Computed values

Crystal & Space group & Case & Functional & Remark & Result \\
\hline
ordered ZrTa$_{0.5}$Nb$_{0.5}$Ge & Immm & - & HISS & - & calculated E$_{g}$ 0.0 eV \\
CrB-type NbB & - & biaxial ε$_{∥}$ = -1.6%, (001) plane & LDA & - & density of electronic states g(E) within roughly 0.2 eV on either side of the Fermi level 0.231 states/eV per atom; mean carrier speed at the Fermi energy 5.970 10⁵ m/s \\
Ta3In & P4/mmm & - & SCAN+rVV10 & - & heat of formation 0.0 eV/atom \\
Pb4S6SeTe & R3m & on the lattice of Sn4S6SeTe & PBEsol & - & density of electronic states g(E) within roughly 0.4 eV on either side of the Fermi level 0.386 states/eV per atom \\
ordered Cs$_{2}$NaP$_{0.5}$As$_{0.5}$ & P$\bar{6}$m2 & - & LDA & doubtful: it includes the strain energy of another functional's geometry & heat of formation -0.4 eV/atom \\
ordered CaS$_{0.5}$Se$_{0.5}$ & R$\bar{3}$m & uniaxial [0001] strain of +0.75% & MS-PBEl & - & cell volume per atom 26 A^3/atom \\
SrPtZn & P63/mmc & - & r2SCAN & - & min. optical phonon freq. at Γ (imag. as negative) 55.13 cm^-1; ab-plane electron-phonon resistivity at room temperature 8.204 micro-ohm cm; c-axis ρ$_{e}$-ph at room temperature 16.88 micro-ohm cm; EPC constant λ 0.232; electronic mean free path ℓ at room temperature 17.20 nm \\
CuNb$_{2}$S$_{5}$O & P1 & - & r2SCAN & - & density of electronic states g(E) within roughly 0.2 eV on either side of the Fermi level 0.266 states/eV per atom \\
Ti$_{3}$Ru & Immm & biaxial ε$_{∥}$ = +1%, (001) plane & r²SCAN+SOC & - & density of electronic states g(E) within roughly 0.2 eV on either side of the Fermi level 1.010 states/eV per atom; mean carrier speed at the Fermi energy 2.698 10⁵ m/s \\
Sn2AlTaO6 & R-3 & on the lattice of Pb2AlTaO6 & HSE06 & doubtful & calculated E$_{g}$ 2.8 eV \\
Sr2YAgSe4 & P2/m & at 8 GPa & r²SCAN+D3(BJ) & - & direction-averaged optical dielectric constant 6.477; zero-frequency electronic refractive index (directional average) 2.545 \\
BeHg$_{3}$S$_{4}$ & I$\bar{4}$2m & biaxial ε$_{∥}$ = -0.5%, (001) plane & HLE16 & - & calculated min. direct gap 1.559 eV \\
LaRhF$_{6}$ & R$\bar{3}$ & - & rev-vdW-DF2 & doubtful: it relaxed to a cell whose proportions differ from the given one's by over 8% & electron effective mass m* 2.02 m₀ \\
InAsO$_{4}$ & I4$_{1}$/amd & - & DD-RSH-CAM & - & calculated E$_{g}$ 5.6 eV \\
ScCuSe2 & P-421m & - & PBEsol & - & cell volume per atom 19 A^3/atom \\
TiIr$_{2}$In & I4/mmm & in the HfIr$_{2}$In lattice & BLYP & - & calculated E$_{g}$ 0.0 eV \\